Computed values

We ran HSE06 on r2SCAN geometries on an In atom (bonded to 4 O and 1 H; to 5 O without the defect; 1.89 Å from the defect) at an O vacancy holding two H (charge +2; as one H on metal and a hydroxyl; the missing O was bonded to 2 In, 1 Ga and 1 Zn; nearest metals In at 2.0 Å, Zn at 2.1 Å, Ga at 2.3 Å, In at 2.8 Å and Zn at 3.2 Å) in amorphous InGaZnO4 (remark: such values missed their lab check, which had only other elements; a learned potential made the glass) and found that its ¹¹⁵In quadrupolar coupling constant C_Q is -123 MHz.